Calculated properties

Task: estimate the r2SCAN+rVV10 result for La8(CN2)11I2 [C2/m].
Answer: net magnetic moment μ 0.0 μ_B/atom

Task: estimate the r2SCAN+U+rVV10 result for Mn4NI5 [P31m].
Answer: atomic volume 30 Å³ per atom

Task: estimate the HSE06 result for LiOH·H2O [Cm].
Answer: theoretical minimum direct energy gap 6.86 eV

Q: What does r2SCAN+rVV10 give for magnesium silver antimonide [F-43m]?
A: The calculated density is 6.19 g/cm³, the E_hull (compound itself excluded from the hull) is 20 meV per atom, the cohesive energy is 2.85 eV/atom and the density of states at the Fermi level is 0.12 per eV per atom.

Q: What does r2SCAN+rVV10 give for Na2Nb3Tc3Te6 [P-6]?
A: The formation energy per atom is -0.6 eV/atom.

Task: estimate the r2SCAN result for Ba2BC2N2(CN) [Imm2].
Answer: calculated density 3.40 g/cm³, E_hull (compound itself excluded from the hull) 440 meV per atom and cohesive energy 5.66 eV/atom

Task: estimate the PBE result for lithium orthotantalate [Pmn21].
Answer: formation energy per atom -2.5 eV/atom

Q: What does r2SCAN give for strontium pyrovanadate [C2/m]?
A: The formation energy per atom is -3.0 eV/atom.